DFT results

- Al4InSb5 (space group R3m, #160), at 3 GPa: PBEsol (remark: doubtful: two programs disagree under PBEsol) electron effective mass 0.33 mₑ
- TiSiC2 (space group P3m1, #156), +1% biaxial strain in the (0001) plane: LDA (remark: doubtful) electron effective mass 0.76 mₑ
- BST50 (space group Pm, #6), +3% uniaxial strain along [100], other dimensions held: revTPSS electron effective mass 0.83 mₑ
- Ni3HgCs4F12 (space group R-3m, #166): PBE (remark: doubtful) electron effective mass 8.06 mₑ
- GaAl2BAs4 (space group P-42m, #111), +2.4% biaxial strain in the (001) plane, other dimensions held: r²SCAN+rVV10 electron effective mass 0.21 mₑ
- LiKO8I2 (space group R-3m, #166): PBEsol electron effective mass 0.54 mₑ
- TiPBr (space group P3m1, #156): r²SCAN (remark: doubtful) electron effective mass 1.12 mₑ
- rutile tin dioxide: LDA electron effective mass 0.19 mₑ; vs observed: electron mass 0.24 m_e (rutile)
- AlInGa4As6 (space group Cm): PBEsol electron effective mass 0.03 mₑ
- GaScYN3 (space group Imm2, #44), at 10 GPa: LDA electron effective mass 0.32 mₑ
- sodium bismuth sulfide (space group R-3m, #166), -0.8% biaxial strain in the (0001) plane: PBEsol electron effective mass 0.23 mₑ
- zinc blende indium phosphide, +1.5% uniaxial strain along [110], other dimensions held: GLLB-SC electron effective mass 0.07 mₑ; vs observed: unstrained InP (cubic, F-43m): electron mass 0.08 m_e
- barium dititanate (space group C2, #5), -3.6% biaxial strain in the (100) plane: PBEsol electron effective mass 0.93 mₑ
- W2Se3S, ultrathin sheet, +2.4% biaxial strain in its plane: PBE electron effective mass 0.31 mₑ
- MoW3S2Se6 (space group P3m1, #156), -0.8% biaxial strain in the (0001) plane: PBE+D3(BJ) electron effective mass 0.68 mₑ
- Mo4Se5S3 (space group Cm, #8), +1% uniaxial strain along [010]: r²SCAN+D3(BJ) (remark: doubtful) electron effective mass 0.79 mₑ
- ruthenium tetroxide (space group C2/c, #15), at 8 GPa: vdW-DF-C09 electron effective mass 1.53 mₑ
- germanium dioxide (space group Pccn, #56): PBE electron effective mass 0.40 mₑ
- LiRb5S6 (space group Amm2, #38): PBE electron effective mass 0.77 mₑ
- AlGa4InN6 (space group P3m1, #156), -3% uniaxial strain along [0001], other dimensions held: MS2 electron effective mass 0.18 mₑ
- SnSi6C7 (space group R3m, #160): PBE electron effective mass 0.44 mₑ
- GeC3O8 (space group C2, #5), +3% uniaxial strain along [100], other dimensions held: PBEsol electron effective mass 0.88 mₑ
- 4H-silicon carbide: LDA electron effective mass 0.36 mₑ; vs observed: electron mass 0.36 m_e (4H, conductivity)
- Al5In2AsSb4P2 (space group Cm, #8), +1% uniaxial strain along [100]: PBEsol electron effective mass 0.09 mₑ